Simulation summary

Q: What does an optimally tuned hybrid with spin-orbit coupling give for pyrite-type ZnSe2 [Pa-3]?
A: The calculated energy band gap is 1.77 eV.

Task: estimate the r2SCAN+rVV10 result for AgAlGeSe4 [I-4].
Answer: theoretical density 5.00 g/cm3, E<sub>compound</sub> − E<sub>competing</sub> phases -8 meV atom⁻¹ and cohesive energy E<sub>c</sub> 3.66 eV/atom